Computed values

We ran r2SCAN ΔSCF on r2SCAN+rVV10 geometries on a surface Ru atom (bonded to H and 9 Ru; level with the adsorbate-free surface's top heavy atom; one of 3 alike) beside intact adsorbed Hf(OtBu)4 on clean Ru(0001) (coverage 0.63 per nm²) (remark: its lab check passed, but had no case like this) and found that its Ru 3d5/2 core-level binding energy relative to EF (calibrated against one experimental peak) is 279.63 eV, its EB(Ru 3d5/2) − EB(substrate Ru 3d5/2) is -0.37 eV, its initial-state component of the Ru 3d5/2 binding energy shift with respect to the substrate line is -0.30 eV and its final-state component of the Ru 3d5/2 CLS (referenced to the substrate line) is -0.07 eV.